1. zinc-blende GaP [F-43m], Si on Ga's site next to interstitial H, charge +1, spin 1/2, about C3v symmetry, nucleus: P with 1 Si at 2.24 Å and 3 Ga at 2.38 to 2.41 Å, 4.31 Å from the atom with the most spin, mean of 3 alike: DD-PBE0 on HSE06 geometries (remark: this charge is never the stable one; the isotropic part lacks core polarization) ³¹P isotropic hyperfine interaction a<sub>iso</sub> 6.68 MHz, ³¹P anisotropic hyperfine coupling constant b (A∥ = a + 2b) 7.52 MHz